Computed values

Q: What does DFT-HSE06 give for Ag_Hf in amorphous Hf₀.₁₆₆₇Si₀.₁₆₆₇O₀.₆₆₆₇ (site-to-site average) (remark: this method missed its lab check; a learned potential made the glass)?
A: The vertical trap level above the valence band edge for q = -2 → -3 is 4.23 eV, the vertical trap depth below the conduction band edge for q = -2 → -3 is 1.71 eV, the vertical trap level above the valence band edge for q = -3 → -2 is 1.27 eV and the vertical trap depth below the conduction band edge for q = -3 → -2 is 4.65 eV.

Q: What does DFT-HSE06 give for Mo_Te in amorphous Te₀.₃₃₃₃O₀.₆₆₆₇ (site-to-site average) (remark: this method missed its lab check; a learned potential made the glass; only 2 of 6 sites gave a value)?
A: The vertical trap level above the valence band edge for q = 0 → -1 is 3.90 eV and the vertical trap depth below the conduction band edge for q = 0 → -1 is 0.05 eV.